Computed values

At the DFT (LDA) level, InGaAsSb (space group Pmm2) (-1.5% biaxial strain in the (010) plane) shows a strain energy of 4.461 meV/atom and an average in-plane stress (tensile positive) of -1.738 GPa. According to PET-MAD-S 1.6+D3(BJ) (machine-learned potential), InGaSe2 (space group P3m1) (+1.5% uniaxial strain along [11-20]) has a strain energy of 1.200 meV/atom and a uniaxial stress (tension positive) of 0.991 GPa.